{"formula": "K(NH3)2NH2(100) slab", "sg": "C2221, orthorhombic", "case": "outermost layer 2 H, subsurface 2 H, N, 2 H, 2 N, 2 H and 2 K", "xc": "r2SCAN+rVV10", "perpendicular relaxation of the outermost hydrogen atoms away from the slab's central plane [Å]": -0.06}
{"formula": "CrTa2S6", "sg": "C2/m, monoclinic", "xc": "r2SCAN+rVV10", "monolayer total magnetic moment [μB per formula unit]": 2.5, "monolayer thickness excluding van der Waals radii [Å]": 2.92, "relaxation strain of the exfoliated layer [%]": 0.0, "bulk interlayer spacing [Å]": 6.01, "closest atomic contact between neighboring layers [Å]": 3.63}
{"formula": "Ca2Hf7O16(01-12) slab", "sg": "R-3, rhombohedral", "case": "outermost layer O, subsurface O and Hf, from the bulk band edges", "xc": "r²SCAN", "VBM depth below vacuum [eV]": 6.4}
{"formula": "V3Si0.25Ga0.75", "sg": "Pm-3n", "case": "random alloy", "xc": "r²SCAN", "formation enthalpy [eV/atom]": -0.3}
{"formula": "alpha-quartz GeO2", "sg": "P3121", "case": "Al on Ge's site next to F on O's site", "xc": "HSE06", "donor level (+/0) above Ev [eV]": 0.57, "donor level (+/0) below Ec [eV]": 4.90}
{"formula": "Ba3SrO4", "sg": "Cmmm", "case": "La on Sr's site, in the growth that favours it most", "xc": "r2SCAN with HSE06 band edges", "remark": "further charges may be stable", "formation energy at the VBM for charge state +2 [eV]": -3.15, "formation energy at the VBM for charge state +1 [eV]": -3.37, "formation energy at the VBM for charge state 0 [eV]": 0.03}
{"formula": "TiMnIrGe(100) slab", "sg": "F-43m, cubic", "case": "outermost layer a half layer of MnIr, subsurface TiGe, from the bulk band edges", "xc": "HSE06", "EA [eV]": 2.4}
{"formula": "ErMoO4F", "sg": "P21/c, monoclinic", "case": "Mo on the Er site", "xc": "r2SCAN with HSE06 band edges", "N_unpaired (excluding 4f, q = +3)": 0.00, "N_unpaired (excluding 4f, q = +2)": 1, "N_unpaired (excluding 4f, q = +1)": 2, "N_unpaired (excluding 4f, q = 0)": 3, "N_unpaired (excluding 4f, q = -1)": 2}
{"formula": "manganese(II) chromate(112) slab", "sg": "Cmcm, orthorhombic", "case": "outermost layer O, subsurface O, from the bulk band edges", "xc": "r2SCAN+U", "VBM depth below vacuum [eV]": 6.5}
{"formula": "Zr21S8(110) slab", "sg": "I4/m, tetragonal", "case": "outermost layer S, subsurface 3 Zr", "xc": "r²SCAN", "work function Φ [eV]": 3.5}
{"formula": "Sc4AsTe4", "sg": "C2/m, monoclinic", "xc": "r2SCAN+rVV10", "Sc–As nearest-neighbor distance [Å]": 2.74, "Sc–Te nearest-neighbor distance [Å]": 2.87}
{"formula": "ordered inverse spinel dimagnesium titanate", "case": "Ti-site vacancy", "xc": "r2SCAN with HSE06 band edges", "remark": "further charges may be stable", "triple acceptor level (2-/3-) above Ev [eV]": 2.60, "triple acceptor level (2-/3-) below Ec [eV]": 2.63, "transition level (3-/4-) above Ev [eV]": 3.33, "transition level (3-/4-) below Ec [eV]": 1.90}
{"formula": "Na4Pt3TiO8", "sg": "C2/m, monoclinic", "case": "Ti-site vacancy", "xc": "r2SCAN with HSE06 band edges", "transition level (3-/4-) above Ev [eV]": 1.84, "transition level (3-/4-) below Ec [eV]": 0.32}
{"formula": "BaAsSe3", "sg": "P21/c, monoclinic", "case": "N replacing Se, site 4e at 0.13 0.19 0.95", "xc": "HSE06", "donor level (+/0) above Ev [eV]": 0.90, "donor level (+/0) below Ec [eV]": 1.51, "acceptor level (0/-) above Ev [eV]": 0.95, "acceptor level (0/-) below Ec [eV]": 1.47}
{"formula": "Ag3TaS4", "sg": "P-43m, cubic", "case": "Ni replacing Ta, in the growth that favours it most", "xc": "r2SCAN+rVV10 with HSE06 band edges", "remark": "further charges may be stable", "defect formation enthalpy with the Fermi energy at midgap [eV]": 2.44}
{"formula": "K2(OH)Br", "sg": "P21/m, monoclinic", "case": "O self-interstitial", "xc": "r2SCAN with HSE06 band edges", "ZPL position for hole capture by a center of charge -1 [eV]": 3.74, "reorganization energy for hole capture by the q = -1 defect [eV]": 3.18}
{"formula": "Be2SnSiP4(101) slab", "sg": "I-4, tetragonal", "case": "outermost layer P, subsurface Be and P, from the bulk band edges", "xc": "r²SCAN", "VBM depth below vacuum [eV]": 5.5}
{"formula": "barium orthothiosilicate", "sg": "Pnma, orthorhombic", "xc": "r2SCAN+rVV10", "calculated band gap [eV]": 3.5}
{"formula": "CaIrO4(100) slab", "sg": "P21, monoclinic", "case": "outermost layer O, subsurface O and CaIr", "xc": "r²SCAN", "local moment on the oxygen atoms nearest the surface [Bohr magnetons]": 0.01, "local moment on the iridium atoms nearest the surface [Bohr magnetons]": 0.11}
{"formula": "CaIrZn3(001) slab", "sg": "P4/nmm, tetragonal", "case": "outermost layer Zn, subsurface 2 Ca and Ir", "xc": "r²SCAN", "work function Φ [eV]": 3.3}
{"formula": "NiRh2Se4(20-1) slab", "sg": "C2/m, monoclinic", "case": "outermost layer Se, subsurface Rh, Se and Ni", "xc": "r²SCAN", "local moment on the nickel atoms nearest the surface [Bohr magnetons]": 0.94}
{"formula": "KAgHfTe2Se", "sg": "P21/m", "case": "Al on Hf's site, in the growth that favours it most", "xc": "r2SCAN+rVV10 with HSE06 band edges", "formation energy at the VBM for charge state 0 [eV]": 0.83, "formation energy at the VBM for charge state -1 [eV]": 0.86}
{"formula": "BaAu2Se2(001) slab", "sg": "I41/amd, tetragonal", "case": "outermost layer Se, subsurface a half layer of Ba and 2 Au", "xc": "r2SCAN+rVV10", "perpendicular relaxation of the outermost selenium atoms away from the slab's central plane [Å]": -0.01}
{"formula": "4H-SiC", "sg": "P63mc", "case": "vanadium (V, which isn't a vacancy) on Si's site next to a vacancy of Si", "xc": "r²SCAN", "remark": "V_Si–v_Si(-4) may not be converged; V_Si–v_Si can rearrange into a lower defect; v_Si can rearrange into a lower defect", "binding energy of the complex ((V_Si-v_Si)⁴⁻ from V_Si⁻ + v_Si³⁻, positive = bound) [eV]": -0.05}
{"formula": "SiO2", "case": "C migration by the vacancy mechanism, α-quartz, on O's site, paired with a vacancy of O, charge -2", "xc": "CCSD(T) embedded in RPA+", "remark": "The r2SCAN search in the smaller supercell gave a path whose top lies 0.4 eV above this path's highest saddle in that same cell; In r2SCAN a form with the empty site further from the guest, or the host further rearranged, lies up to 0.8 eV below the lowest compact form; The r2SCAN search in 72 sites also met a path whose top is at only about 4.2 eV; The lowest form's or the saddle's largest moves, in the smaller cell and then in HSE06, add up to over 0.8 Å, so HSE06's value is less sure; In earlier runs, with structures that HSE06 relaxed itself, its barrier was 4.41 eV, so r2SCAN's may not suit this or the later methods; this method missed its lab check", "migration energy along the [0 0 1] direction [eV]": 4.53}
{"formula": "Ba2BN2F", "sg": "Pnma, orthorhombic", "case": "N on the B site, in the growth that favours it most", "xc": "r2SCAN with HSE06 band edges", "remark": "further charges may be stable", "formation energy at the VBM for charge state +2 [eV]": -1.64, "formation energy at the VBM for charge state +1 [eV]": -0.16, "formation energy at the VBM for charge state 0 [eV]": 1.27, "formation energy at the VBM for charge state -1 [eV]": 4.34, "formation energy at the VBM for charge state -2 [eV]": 7.71}
{"formula": "MgZn7Se8", "sg": "F-43m, cubic", "case": "Cr replacing Mg", "xc": "r2SCAN with HSE06 band edges", "double donor level (2+/+) above Ev [eV]": 0.17, "double donor level (2+/+) below Ec [eV]": 2.32, "donor level (+/0) above Ev [eV]": 0.94, "donor level (+/0) below Ec [eV]": 1.55, "acceptor level (0/-) above Ev [eV]": 2.18, "acceptor level (0/-) below Ec [eV]": 0.31}
{"formula": "NiSi64(111) slab", "sg": "P-43m, cubic", "case": "outermost layer 16 Si, subsurface 16 Si, 16 Si, 16 Si and Ni, from the bulk band edges", "xc": "HSE06", "EA [eV]": 4.5}
{"formula": "orthorhombic tritantalum pentanitride", "case": "In replacing Ta, site 8f at 0 0.13 0.56, in equilibrium with the phases into which the crystal would decompose", "xc": "r2SCAN with HSE06 band edges", "formation energy at the VBM for charge state -1 [eV]": 6.02, "formation energy at the VBM for charge state -2 [eV]": 6.54}
{"formula": "angelellite (Fe4O3(AsO4)2)", "sg": "P-1, triclinic", "case": "(001) slab, outermost layer O, subsurface FeO, from the bulk band edges", "xc": "HSE06", "VBM depth below vacuum [eV]": 7.6}
{"formula": "melilite-type Na2ZnV2O7(101) slab", "case": "outermost layer O (out of 3 O), subsurface Na, 2 O (out of 3 O) and V", "xc": "r²SCAN", "surface energy per unit area [J/m^2]": 0.4}
{"formula": "CaTi2O5", "sg": "Pbam, orthorhombic", "case": "Ti on the Ca site, in the growth that favours it most", "xc": "r2SCAN with HSE06 band edges", "remark": "further charges may be stable", "formation energy at the VBM for charge state +3 [eV]": -7.35, "formation energy at the VBM for charge state +2 [eV]": -6.24, "formation energy at the VBM for charge state +1 [eV]": -2.77}